First-principles data

We ran GGA-PBEsol on ordered W0.5Mo0.5Ge0.75Si1.25 (Pm, no. 6) (+3% uniaxial strain along [010]) and found that its cell parameter a is 4.573 Å, its unit-cell edge length b is 4.722 Å, its length of lattice vector c is 7.916 Å, its D_calc is 8.918 g/cm^3, its ⟨dNN⟩ is 2.595 Å and its min. W–1NN distance is 2.589 Å.
When ordered Cs0.5Rb0.5SrCl3 (Amm2, no. 38) (+0.5% biaxial strain in the (001) plane) is calculated with r²SCAN, the first-shell Sr bond distance (max.) is 2.926 Å and the εzz (z normal to the (001) plane) is -0.814 %.
We ran PET-MAD-S 1.6 (machine-learned potential) on NbHfSiGe (Pmmm) and found that its heat of formation is -0.34 eV/atom.
When LiCrTiO4 (Imma, no. 74) (+0.8% biaxial strain in the (010) plane) is calculated with GGA-PBEsol, the average volume per atom is 10.1 Å³ per atom.